Simulation summary

1. SrV3O7 [Pnma], (100) surface, ending in Sr over 2 O, O and 2 V, from the bulk band edges: r2SCAN+U electron affinity 0.9 eV
2. Ba3ZnTa2O9 [#164], (0001) surface plane, terminated by half a plane of Zn over Ba, from the bulk band edges: HSE electron affinity 0.3 eV